Simulation summary

At the r2SCAN level, TaMo2 (I4/mmm) shows a permittivity at 633 nm (ε1) of -0.03 and a permittivity at 633 nm (ε2) of 25.